Simulation summary

Compound; Space group; Functional; Hole mobility at 600 K (AMSET) [cm² V⁻¹ s⁻¹]; Peak thermoelectric power factor (PF) for holes calculated with AMSET at 600 K [μW/(cm K²)]; Thermoelectric power from AMSET for 10¹⁹ holes/cm³ at 600 K [μV K⁻¹]; p-type zT_max at 600 K for an assumed κ_lat; AMSET-calculated p-type mobility at 600 K along the axis with the second-highest mobility [cm² V⁻¹ s⁻¹]; Hole POP scattering rate at 600 K (undoped crystal) [per ps]
hexagonal antiperovskite Ba3SbN; P63/mmc; AMSET without the carriers' screening of phonons (r²SCAN's bands fitted to HSE06's, with spin-orbit coupling); 22; 3.9; 269; 0.19; 20; 203.6